{"formula": "reduced-density amorphous InGaZnO4 (ρ = 5.53 g cm⁻³)", "case": "O atom (bonded to 1 In and 3 Zn; 2.46 Å from the defect) at an O vacancy holding one H (charge +1; as H on metal; the missing O was bonded to 1 Ga and 2 Zn; nearest metals Ga at 1.7 Å, Zn at 1.8 Å, Zn at 2.4 Å, Zn at 3.3 Å and Zn at 3.4 Å)", "xc": "HSE06 on r2SCAN geometries", "remark": "such values missed their lab check; a learned potential made the glass", "nuclear quadrupole coupling constant C_Q of ¹⁷O [MHz]": -3.44}